As₂Se₃ (P-3m1, no. 164) was studied in r2SCAN+rVV10, where its density equals 5.50 g/cm³ and its cohesive energy equals 2.94 eV/atom. Experimentally, As2Se3 (amorphous, glass) has a density of 4.64 g/cm³. Experimentally, As2Se3 (phase not stated) has a cohesive energy of 2.93 eV per atom (heats of formation).